formula, symmetry, system, theory, remark, result
ferroelectric orthorhombic hafnium oxide, -, "Mg_Hf-Ta_Hf associate, defect charge 0, electron spin 1/2, point symmetry ~C1", DD-PBE0 on HSE06 geometries, this charge is never the stable one; the electron may be partly the host's own, total spin population on the Hf atoms -0.03 electrons; total spin population on the Mg atoms 0.00 electrons; total spin population on the O atoms 1.03 electrons; total spin population on the Ta atoms 0.00 electrons
HfZrO4, Pc, "Sr on Hf's site next to Ta on Hf's site, polar orthorhombic phase, Hf and Zr in alternate (001) planes, charge -2, spin 1/2, about C1 symmetry", HSE06, -, total spin population on the Hf atoms 0.01 electrons; total spin population on the O atoms 0.23 electrons; total spin population on the Sr atoms 0.00 electrons; total spin population on the Ta atoms 0.69 electrons; total spin population on the Zr atoms 0.07 electrons
HfSiO4, I41/amd, "Ti on Hf's site next to a vacancy of O, charge -2, spin 1, about Cs symmetry", DD-PBE0 on HSE06 geometries, -, total spin population on the Hf atoms 0.07 electrons; total spin population on the O atoms 0.21 electrons; total spin population on the Si atoms 0.06 electrons; total spin population on the Ti atoms 1.66 electrons
α-quartz silica, P3221, "Hf_Si-P_Si associate, defect charge 0, electron spin 1/2, point symmetry ~C1", DD-PBE0 on HSE06 geometries, this charge is never the stable one, total spin population on the Hf atoms 0.00 electrons; total spin population on the O atoms 0.41 electrons; total spin population on the P atoms 0.56 electrons; total spin population on the Si atoms 0.02 electrons